Simulation summary

At the DFT (LDA) level, GaCu2LaGe in P4/nmm (remark: doubtful: it includes the strain energy of another functional's geometry) shows a ΔHf of -0.54 eV/atom.
At the BEEF-vdW level, the Au3Ge2 (100) surface in P-1 (14.7 Å thin film) shows a workfunction of 4.81 eV.
According to hybrid DFT (HSE06), a Mo_Ag center in chalcopyrite AlAgS2 (sublattice concentration 1/8) has a length of lattice vector a of 5.744 angstrom, a unit-cell edge length c of 10.39 angstrom, a mean dopant–neighbour distance over the 4 closest atoms of 2.586 angstrom and a relative variation of the volume per atom of 0.134 %.
At the mBEEF level, the (110) surface of MgZrPd2 in P4/mmm (6.8 Å film) shows a workfunction of 4.04 eV.
At the DFT-PBEsol level, the Ta4CS5 (100) surface in C2/m (7.3 Å thin film) shows an E_surf of 0.35 J/m2.
According to r²SCAN+D3(BJ), Hf6Te7Se5 in Pm has an average nearest-neighbor distance around Se (CN = 3) of 2.673 angstrom and an average nearest-neighbor distance around Te (CN = 3) of 2.872 angstrom.
At the PET-OMat-S (machine-learned potential) level, a Se_S^{0} center (site 1 of 6) in Zn3Cd4S6Se in R3m (relative to the pure elements, supercell of 42 atoms) shows a formation enthalpy of 0.18 eV.
According to DFT-PBEsol, Na2MoCl4F2 in C2/m has a magnetization M of 0.22 μ_B/atom.